Simulation summary

We ran PBEsol against the same mixture on O30 S20 Si16 Sn9 [C2] (compare: mixture) and found that its PBEsol decomposition energy ΔE_decomp (compound minus competing-phase mixture) is 27 meV atom⁻¹.
We ran PBEsol against the same mixture on Lu1 Se2 Tl1 [R-3m] (compare: mixture) and found that its PBEsol decomposition energy ΔE_decomp (compound minus competing-phase mixture) is -60 meV atom⁻¹.
We ran PBEsol against the same mixture on α-MoSi2 (compare: mixture) and found that its PBEsol decomposition energy ΔE_decomp (compound minus competing-phase mixture) is -192 meV atom⁻¹.
When In2 Sn7 [R-3m] (compare: mixture) is calculated with PBEsol against the same mixture, the PBEsol decomposition energy ΔE_decomp (compound minus competing-phase mixture) is 1 meV atom⁻¹.
We ran PBEsol against the same mixture on La1 Ni2 O6 Sb1 [P6_3/m] (compare: mixture) and found that its PBEsol decomposition energy ΔE_decomp (compound minus competing-phase mixture) is 12 meV atom⁻¹.
When O6 Sr1 Ti2 U1 [Pmn2_1] (compare: mixture) is calculated with PBEsol against the same mixture, the PBEsol decomposition energy ΔE_decomp (compound minus competing-phase mixture) is 101 meV atom⁻¹.
We ran PBEsol against the same mixture on NaBaFe2O6 [P4/mmm] (compare: mixture) and found that its PBEsol decomposition energy ΔE_decomp (compound minus competing-phase mixture) is 138 meV atom⁻¹.
We ran PBEsol against the same mixture on lanarkite-type Pb2MoO5 (compare: mixture) and found that its PBEsol decomposition energy ΔE_decomp (compound minus competing-phase mixture) is -1 meV atom⁻¹.
When B3 Mo1 P5 [P3m1] (compare: mixture) is calculated with PBEsol against the same mixture, the PBEsol decomposition energy ΔE_decomp (compound minus competing-phase mixture) is 51 meV atom⁻¹.
We ran PBEsol against the same mixture on Sr4Lu6O13 [P21/m] (compare: mixture) and found that its PBEsol decomposition energy ΔE_decomp (compound minus competing-phase mixture) is 23 meV atom⁻¹.
We ran PBEsol against the same mixture on B2 Os3 Th1 [P6/mmm] (compare: mixture) and found that its PBEsol decomposition energy ΔE_decomp (compound minus competing-phase mixture) is 32 meV atom⁻¹.
When B3 Ru7 [P6_3mc] (compare: mixture) is calculated with PBEsol against the same mixture, the PBEsol decomposition energy ΔE_decomp (compound minus competing-phase mixture) is 71 meV atom⁻¹.
When LuAlO3 [R-3] (compare: mixture) is calculated with PBEsol against the same mixture, the PBEsol decomposition energy ΔE_decomp (compound minus competing-phase mixture) is 28 meV atom⁻¹.
We ran PBEsol against the same mixture on K2CaY2Se5 [R3m] (compare: mixture) and found that its PBEsol decomposition energy ΔE_decomp (compound minus competing-phase mixture) is 41 meV atom⁻¹.
We ran PBEsol against the same mixture on Al3 B1 Nb5 [P6_3/mcm] (compare: mixture) and found that its PBEsol decomposition energy ΔE_decomp (compound minus competing-phase mixture) is 28 meV atom⁻¹.
We ran PBEsol against the same mixture on Al3 Co4 Zn1 [Im-3m] (compare: mixture) and found that its PBEsol decomposition energy ΔE_decomp (compound minus competing-phase mixture) is 7 meV atom⁻¹.
We ran PBEsol against the same mixture on B2 Ir3 La1 [P6/mmm] (compare: mixture) and found that its PBEsol decomposition energy ΔE_decomp (compound minus competing-phase mixture) is 14 meV atom⁻¹.
When Cu1 Ga1 Mn2 [P4/nmm] (compare: mixture) is calculated with PBEsol against the same mixture, the PBEsol decomposition energy ΔE_decomp (compound minus competing-phase mixture) is -31 meV atom⁻¹.
We ran PBEsol against the same mixture on NbNiB [Cmcm] (compare: mixture) and found that its PBEsol decomposition energy ΔE_decomp (compound minus competing-phase mixture) is 7 meV atom⁻¹.
We ran PBEsol against the same mixture on Sr2RuN2 [I4/mmm] (compare: mixture) and found that its PBEsol decomposition energy ΔE_decomp (compound minus competing-phase mixture) is 70 meV atom⁻¹.
When B4 Co5 U2 [Fmmm] (compare: mixture) is calculated with PBEsol against the same mixture, the PBEsol decomposition energy ΔE_decomp (compound minus competing-phase mixture) is 66 meV atom⁻¹.
We ran PBEsol against the same mixture on Ca1 Cl6 Li1 Rh1 [P-31c] (compare: mixture) and found that its PBEsol decomposition energy ΔE_decomp (compound minus competing-phase mixture) is 46 meV atom⁻¹.